Crystal  Symmetry  System  Functional  Remark  Result
zinc blende SiGe  -  Pt dopant on a Si site (Pt_Si), an ordered alloy, charge +1, spin 1/2, about C3v symmetry, nucleus: Si with 4 Ge at 2.39 to 2.41 Å, 4.02 Å from the atom with the most spin, mean of 3 alike  HSE06  sensitive to the k-mesh  net spin on the atom (in its Voronoi cell) 0.039 electrons; net s spin on the atom (in its PAW sphere) 0.003 electrons; net p spin on the atom (in its PAW sphere) 0.015 electrons; net d spin on the atom (in its PAW sphere) 0.001 electrons
NiSi (nickel monosilicide)  #62  interstitial P (P_i), preferred site: substitutional P_Si with a Si_Ni antisite and an off-lattice Ni, nearest neighbours of P: 5 Ni, 2 Si  r2SCAN  -  Bader charge of P -0.69 e; Bader volume of P 14.9 Å³
shorted capacitor of wurtzite Al0.67Sc0.33N (0001) on Pt(111) and under Zr-ended ZrN(111)  -  8 cation planes thick, ordered alloy with zigzag chains of the rarer cation, fcc Pt and rock-salt ZrN strained to fit the film, abrupt single-domain model, polarized toward the top interface  PBEsol with a finer k-mesh on r2SCAN+rVV10 geometries  the same calculation in HSE06 missed its lab check; a band edge may be pinned at the Fermi level  electron barrier (interface that the polarization points away from) 1.38 eV; electron barrier (interface that the polarization points toward) 0.26 eV; hole barrier (interface that the polarization points away from) 1.13 eV; hole barrier (interface that the polarization points toward) 2.25 eV
Hf0.5Zr0.5O2 (polar orthorhombic Pca2₁) doped with Mg on 6.25% of the cation sublattice and charge-balanced by vacancies on 3.12% of O sites  -  (001) film, εxx = εyy = 0%, single SQS cell (Hf15Zr15Mg2O62), lowest unconstrained switching pathway found, 32 f.u. switched  r2SCAN  not checked against measurements  switching barrier 28.8 meV per formula unit
non-crystalline Ga-Zn oxide of metal composition Ga:Zn = 2:1  -  Ga atom (bonded to 4 O at 1.78 to 1.91 Å), pristine structure from quench run 7  r2SCAN  such values missed their lab check; a learned potential made the glass  quadrupole coupling C_Q of ⁷¹Ga 20.7 MHz; field-gradient asymmetry η 0.74
transfer of one hydrogen atom from CH3OH* to the surface, leaving CH3O*, on Ru(10-15) initially covered with 1.8 Cp rings/nm²  -  cell cross-section 1.69 nm^2  r2SCAN+rVV10//rev-vdW-DF2  the same calculation in rev-vdW-DF2 missed its lab check on clean surfaces' barriers; the clean surface's cell may differ in width  energy of the transition state less that on the clean surface, both relative to the gas 0.41 eV
amorphous SiO2 with 2.1 OSiMe3 and 2.1 OH per nm²  -  band of the antisymmetric Si-C stretch of CH3 bonded to Si (mixed with the rock of CH3 bonded to Si; 5 modes per cell), 1.5 nm² cell  rev-vdW-DF2  not checked against measurements; one small patch, and a learned potential made the glass; less sure, as it couples to atoms that were held  infrared intensity (per cell, field normal to the surface) 8.1 km/mol
amorphous indium gallium zinc oxide with an atomic ratio of In:Ga:Zn = 2:3:1  -  O atom (bonded to 2 In and 2 Zn; 3.32 Å from the defect) at an O vacancy holding one H (charge +1; as H on metal; the missing O was bonded to 1 In, 1 Ga and 2 Zn; nearest metals Zn at 1.9 Å, Zn at 2.0 Å, Ga at 2.1 Å, In at 2.4 Å and In at 3.3 Å)  r2SCAN  not checked against measurements; a learned potential made the glass; without the cell's charged background, about 0.2 eV higher per unit of positive charge; with the core hole its sign may differ  initial-state O 1s binding-energy shift (relative to its element's mean in the defect-free film) -0.23 eV; initial-state O 1s binding-energy shift (relative to the same atom without the defect) 0.12 eV
ferroelectric orthorhombic hafnium dioxide  -  C dopant on an O site complexed with a F dopant on an O site (C_O–F_O), charge +2, spin 1/2, on the O site with 3 Hf at a mean 2.10 Å and the O site with 3 Hf at a mean 2.10 Å, about C1 symmetry, nucleus: Hf with 7 O at 2.04 to 2.21 Å and 1 C at 2.85 Å, 2.85 Å from the atom with the most spin  PBEsol on HSE06 geometries  the electron may be partly the host's own  net spin on the atom (in its Voronoi cell) 0.011 electrons
Ir(C2H4)2(acac) adsorbed on Ir(211) precovered with 7.7 O per nm²  -  1.82 nm² cell, acac: acetylacetonate  rev-vdW-DF2  -  shortest bond from adsorbate Ir to surface Ir 2.70 Å; longest Ir-C bond length within the adsorbate 2.21 Å; longest C-C bond length within the adsorbate 1.50 Å; longest Ir-O bond length within the adsorbate 2.13 Å; longest C-O bond length within the adsorbate 1.30 Å
In2O3 in the amorphous phase  -  O atom (neighbours In at 2.14 Å (which has 5 O), In at 2.21 Å (6 O), In at 2.37 Å (6 O), In at 2.46 Å (5 O), In at 2.65 Å (4 O); 2.51 Å from the defect) at an O vacancy holding one H (charge 0; as H on metal; the missing O was bonded to 4 In; nearest metals In at 2.4 Å, In at 2.5 Å, In at 2.5 Å, In at 2.5 Å and In at 2.6 Å)  LAK on r2SCAN geometries  not checked against measurements; a learned potential made the glass; it may ionize in a larger cell; this form is never the stable one in HSE06  isotropic ¹⁷O hyperfine coupling -61.7 MHz; principal ¹⁷O hyperfine value (smallest in size) -46.4 MHz; principal ¹⁷O hyperfine value (middle in size) -46.5 MHz; principal ¹⁷O hyperfine value (largest in size) -92.2 MHz
gaseous Ni(MeCp)2  -  name: bis(methylcyclopentadienyl)nickel  binary-encounter-Bethe (BEB) theory on G0W0 levels//ωB97X-D3(BJ)  not checked against measurements  peak total electron-impact ionization cross section 33.9 Å²; electron energy at the peak of the ionization cross section 76 eV
cubic yttrium(III) oxide  #206  N dopant on an O site complexed with a missing Y atom (N_O–v_Y), charge -1, spin 1/2, on the Y site with 6 O at a mean 2.28 Å, about C1 symmetry, nucleus: Y with 6 O at 2.22 to 2.37 Å, 3.31 Å from the atom with the most spin  r2SCAN on HSE06 geometries  this charge is never the stable one; the isotropic part lacks core polarization  isotropic ⁸⁹Y hyperfine coupling a -1.06 MHz; axial ⁸⁹Y hyperfine coupling b (A∥ = a + 2b) -0.41 MHz
CCHCH2CHCCHCHCO(ads) → CHCHCCHCH2CHC(ads) + CO(ads) on Pt(111)  -  -  rev-vdW-DF2  not checked against measurements  reaction energy (each species adsorbed separately) -0.61 eV
hafnon (hafnium orthosilicate)  -  B dopant on a Si site complexed with a P dopant on a Si site (B_Si–P_Si), charge +1, spin 1/2, about Cs symmetry, nucleus: Hf with 8 O at 2.07 to 2.34 Å, 3.91 Å from the atom with the most spin  r2SCAN on HSE06 geometries  the isotropic part lacks core polarization  isotropic ¹⁷⁷Hf hyperfine coupling a -3.37 MHz; axial ¹⁷⁷Hf hyperfine coupling b (A∥ = a + 2b) 0.24 MHz
InGaZnO4 (IGZO)  #10  Ga-on-Zn antisite defect complexed with an O interstitial (Ga_Zn–O_i), cation-ordered structure, total magnetic moment 0 μB for q = +1 and 1 μB for q = 0, metastable configuration at q = +1  r2SCAN  one charge is never the lowest (negative U); the pair isn't bound at some charges; one vibration describes it poorly; such values missed their lab check  effective phonon energy (charge +1, along the +1/0 configuration coordinate) 33 meV; effective phonon energy (charge 0, along the +1/0 configuration coordinate) 31 meV